With TASK, we obtain for interstitial H near the interface of SiO2 on relaxed Si0.25Ge0.75(001) (1.5 Å inside a-SiO2 from interface 2, coordinated by 1 O (q = +1) or 1 Si (q = -1)) (remark: one site in one model; one charge is only metastable; the H stays a proton, with its electrons on the stack's own atoms; its depth differs with its charge; the same calculation in HSE06 missed its lab check) an Et − Ev (0/-1), Si0.25Ge0.75 of -0.20 eV.